Computed values

fourth transition state in the aqueous cleavage of the Si-O bond of Si(NH2)(OH)2-OSiH3 (a cluster model of silicon oxynitride) by acid hydrolysis with H3O⁺, 3 further explicit waters, etchant at 1 mol/L, associative path; at this point: Si-O breaks by B3LYP-D4/C-PCM -> Si-O bond distance (bond to the leaving group) 2.198 Å, modulus of the imaginary frequency ω_i 99 cm⁻¹
bare Mo(110) versus amorphous Si3N4 with 4.3 NH2 and 4.3 NH per nm², initial uptake of MoCl5 after the inhibitor imidazole (100 Pa; a full layer wherever it stays), precursor at 10 Pa by transition-state theory on rev-vdW-DF2//r2SCAN+rVV10 (no better than guessing on published processes) (remark: this method missed its lab check on sticking probabilities; first steps on ideal surfaces, not a film's selectivity; one patch of a glass that a learned potential made; the slab has a lower form; this approach missed its lab check on selectivity; uptake on Mo(110) may be too high; uptake on Si3N4 is rough) -> log10 of the ratio of the uptake rate on Mo(110) to that on Si₃N₄ at 250 °C 0.0, log10 of the ratio of the uptake rate on Mo(110) to that on Si₃N₄ at 400 °C 0.5
gas-phase reaction GeH3(NiPr2) → GeH4 + iPrN=CMe2 by PBE0-D3(BJ) (remark: not checked against measurements) -> single-step barrier height in enthalpy at 298 K 287.2 kJ mol⁻¹, entropy change from reactants to transition state at 298 K and 1 bar, one step -9 J/(mol K)
gas-phase ion-pair formation e⁻ + SiH3(nPr) → SiH3⁻ + nPr⁺ (rearranged) + e⁻ by r2SCAN-D4//ωB97X-D3(BJ) (remark: not checked against measurements) -> 0 K thermochemical threshold energy 9.24 eV
(101)-oriented α-cristobalite SiO₂ with a single-silanol surface concentration of 4.9 × 10¹⁴ cm⁻², Al atom (in C2H6Al; bonded to 2 C, and to 2 O of the surface) of the adsorbed product of the step O-SiMe3* + AlMe3 → O-AlMe2* + SiMe4 (earlier: SiMe3(NMe2) binds at O-H and loses NMe2 as HNMe2), coverage 0.61 per nm² by r2SCAN ΔSCF on r2SCAN+rVV10 geometries (remark: not checked against measurements; the product may have lower forms) -> aluminum 2p3/2 core-electron binding energy shift (ΔCEBE) from Al bonded to 3 C in an isolated Al(CH₃)₃ molecule -0.26 eV, initial-state part of the Al 2p3/2 shift (relative to Al bonded to 3 C in gaseous AlMe3) 0.44 eV, final-state (screening) part of the Al 2p3/2 shift (relative to Al bonded to 3 C in gaseous AlMe3) -0.70 eV
disordered RuO2 layer on Ru(0001), with 3.8 OH per nm² (a model of ruthenium's native oxide), reaction O-H* + Hf(NMe2)4 → O-Hf(NMe2)3* + HNMe2 (Hf(NMe2)4 = tetrakis(dimethylamido)hafnium), 1.57 nm² cell by rev-vdW-DF2//r2SCAN+rVV10 (remark: r2SCAN+rVV10 missed its lab check on barriers; a structure isn't fully relaxed; includes a change of the surface's moments; includes a rearrangement of the surface; its electronic state is in doubt; one patch of a glass that a learned potential made) -> reaction barrier from the adsorbed state 0.22 eV
gaseous AlMe(NHMe), name: methyl(methylamido)aluminium by ωB97M-V without VV10//ωB97X-D3(BJ) -> total dipole moment 0.61 D
F2 adsorbed on hydroxylated hexagonal La2O3(0001), with 10.0 OH per nm², coverage 0.83 per nm², reacted: split into 2 × F (on La), 1 F-F bond opened by ωB97M-V//r2SCAN+rVV10 (remark: not checked against measurements; one of several forms of this termination; the surface is metastable, as it has a lower form) -> reactive adsorption energy relative to the gas-phase molecule (negative = exothermic) -5.91 eV
perovskite-type CaTiO₃ with 2 Y and 1 vacancy, both on the Ca sublattice, per 8 formula units, lowest arrangement found, stress-free, space group Pm, pseudocubic axes a ≤ b ≤ c by r2SCAN+rVV10 (remark: not checked against measurements; the perovskite cell's tilts and polarity may come from its cation order; includes local shifts around the defects) -> site-averaged Ti polar displacement δ_a 0.042 Å, mean Ti polar displacement along the b axis 0.000 Å, polar displacement parallel to c averaged over titanium sites 0.087 Å
monoclinic (P21/c) HfO2 with Lu on 12.5% of the cation sites and Ta on 12.5% of the cation sites, stress-free, one quasi-random Hf24Lu4Ta4O64 cell by PBEsol -> direction-averaged clamped-strain static permittivity 19.1, smallest principal component of the clamped static dielectric tensor 15.5, intermediate principal value of the clamped static dielectric tensor 19.7, largest principal static dielectric constant at fixed strain 22.0
amorphous Al2O3 with 7.2 OH per nm², reaction Mo(C6H6)2 → Mo(C6H6)* + C6H6, 1.11 nm² cell by optB88-vdW//r2SCAN+rVV10 (remark: not checked against measurements; a structure isn't fully relaxed; one patch of a glass that a learned potential made; other bonds change too; the slab has a lower form) -> reaction energy to the fully separated products, referenced to the separated reactants 0.74 eV
missing O atom with S added, near the boundary of amorphous HfO₂ on amorphous InGa₃Zn₂O₈, 0.7 Å into the amorphous InGa3Zn2O8 from interface 1 by HSE06 (remark: one site in one model; a nearby site is lower; a lower state of another sort isn't counted; a lower structure may be missing; includes a wider rearrangement of the stack; not checked against measurements) -> dissociation energy for release of a free S atom, defect charge q = +2 in both initial and final states 2.73 eV, E_b(S) at E_F = E_V of a-InGa₃Zn₂O₈ (vs. free S atom, E_b > 0 means bound) 7.56 eV, E_bind of S (isolated-atom reference, positive = stable against loss of the atom), E_F at mid-gap of amorphous InGa₃Zn₂O₈ 4.70 eV, E_bind of S (isolated-atom reference, positive = stable against loss of the atom), E_F at the amorphous InGa₃Zn₂O₈ CBM 3.78 eV
hexagonal GeO₂, Cl in an interstitial position by HSE06 (remark: this charge state isn't settled) -> r_min(Cl–O), charge state q = +3 1.56 Å, r_min(Cl–O), charge state q = +1 1.89 Å, r_min(Cl–Ge), charge state q = -1 2.32 Å
antiparallel bilayer of GaSe-type AlTe on InSe in AbbA CbbC stacking, sites lettered from the bottom, anions in capitals, strained to a common lattice by optB86b-vdW (remark: not checked against measurements) -> energy of the valence band top measured from the vacuum level above -5.347 eV, energy of the conduction band bottom with the top-side vacuum level set to zero -4.335 eV
gadolinium-doped Al₀.₆₇Sc₀.₃₃N, rocksalt phase, doping level 12.5% of cation sites, stress-free, one quasi-random Al26Sc16Gd6N48 cell by r²SCAN (remark: the same calculation in r2SCAN+rVV10 missed its lab check) -> relative energy with respect to the wurtzite phase 207.1 meV per formula unit
bare (111) face of copper, Si2Cl6 adsorbed, 0.88 nm² cell by rev-vdW-DF2//r2SCAN+rVV10 (remark: this method missed its lab check on desorption; a lower, reacted state exists) -> energy change on adsorption of the intact molecule (negative if bound) -0.49 eV
gaseous ZrCp2Cl⁻, singlet, anion of: chlorobis(cyclopentadienyl)zirconium by ωB97X-D3(BJ) (remark: a ground state's spin is unsure) -> vibrational zero-point energy 4.572 eV
amorphous In-Ga-Zn-O (In:Ga:Zn = 2:1:1), O atom (bonded to 3 In and 1 Zn; 3.87 Å from the defect) at an O vacancy (charge 0; the missing O was bonded to 2 In, 1 Ga and 1 Zn; nearest metals Zn at 1.4 Å, In at 2.3 Å, In at 2.4 Å, Ga at 2.4 Å and Zn at 3.5 Å) by LAK on r2SCAN geometries (remark: such values missed their lab check; a learned potential made the glass; it may ionize in a larger cell) -> ¹⁷O quadrupole coupling constant (C_Q) 2.01 MHz
attack of F⁻(aq) that cleaves the Ti–O linkage in Ti(OH)₃–OSi(OH)₃ (a molecular model of titanium silicate), 3 further explicit waters, etchant at 1 mol/L, a path on which the metal first binds the new group by ωB97M-V/SMD//B3LYP-D4 (remark: this method missed its lab check; the change with temperature is unreliable; the metal has fewer neighbors than in many solids, so may react far more easily than its film; the metal may hold too few waters; ωB97M-V's barriers on metals are below measured ones; forms with a further bridge, which can be much lower, were left out) -> effective activation Gibbs energy at 80 °C (maximum rise above the lowest preceding minimum, reactants included) 47.6 kJ mol⁻¹, log10 of the pseudo-first-order Eyring rate constant per bond in s⁻¹ at 80 °C and 1 mol/L etchant 5.8
wurtzite GaN with Sc on 33.3% of the cation sites, with the dopants confined to every second basal plane, stress-free, Ga32Sc16N48 cell, uniform polarization reversal through the layered hexagonal structure by r²SCAN (remark: not checked against measurements) -> ferroelectric switching energy barrier 228.0 meV per formula unit, reaction energy of polarization switching, E_final − E_initial, without dopant rearrangement 0.2 meV per formula unit
bare (111) face of platinum, reaction Hf(NMe2)4 → C8H23HfN4* + H* (by C-H scission; Hf(NMe2)4 = tetrakis(dimethylamido)hafnium), 1.07 nm² cell by rev-vdW-DF2//r2SCAN+rVV10 (remark: not checked against measurements; its electronic state is in doubt) -> E(adsorbed products) − E(separated reactants) -3.18 eV
otherwise H-terminated Si(110), band of the Si-H stretch of SiH bonded to Ge and two Si (one mode per cell) at the reacting site after the step SiH2Cl2(g) → SiHCl2* + H* (at two bonded surface atoms (bare Ge and bare Ge)), 1.3 nm² cell by r2SCAN+rVV10 (remark: the product may have lower forms) -> harmonic normal-mode frequency 2161 cm⁻¹, anharmonic wavenumber estimated from a Morse potential 2082 cm⁻¹, harmonic vibrational frequency upon H-to-D isotopic substitution 1554 cm⁻¹
PtCl₂(CO)(g) dissociating to PtCl₂(g) and CO(g) by PBE0-D3(BJ)//ωB97X-D3(BJ) (remark: not checked against measurements) -> D_0 1.74 eV
low-density amorphous structure of InGaZnO₄ at 4.75 grams per cubic centimetre, In atom (with a share of the trapped electrons; neighbours O at 2.12, 2.14, 2.16 and 2.33 Å; nearest metal In at 2.90 Å; 3.68 Å from the defect) at an O vacancy holding one H (charge -1; as H on metal; the missing O was bonded to 3 In; nearest metals In at 2.0 Å, In at 2.2 Å, In at 2.3 Å, Ga at 3.2 Å and Zn at 3.6 Å) by LAK on r2SCAN geometries (remark: such values missed their lab check, which had only other elements; a learned potential made the glass; it may ionize in a larger cell; metals trap two of the electrons, and in HSE06 such forms are almost never as stable as charge +1) -> C_Q (e²qQ/h) of ¹¹⁵In 121 MHz, EFG tensor asymmetry 0.68